Formula	Case	Functional	Remark	Result
Mn5 cluster adsorbed on the clean (-111) surface of monoclinic HfO2	lowest form found, unreacted with the surface	r2SCAN+rVV10	this method missed its lab check; its magnetic state differs between methods	binding energy per atom relative to free atoms (positive = bound) 2.16 eV; fragmentation energy into adsorbed clusters of 3 and 2 atoms 1.33 eV
amorphous InGaZnO4	Zn atom (bonded to 4 O; 3.65 Å from the defect) at an O vacancy (charge 0; the missing O was bonded to 1 Ga and 2 Zn; nearest metals Zn at 1.6 Å, Ga at 1.7 Å, Zn at 1.8 Å, Zn at 2.7 Å and Zn at 3.3 Å)	DFT-r2SCAN	such values missed their lab check; a learned potential made the glass	zinc-67 quadrupolar coupling C_Q -20.9 MHz; electric field gradient asymmetry parameter 0.75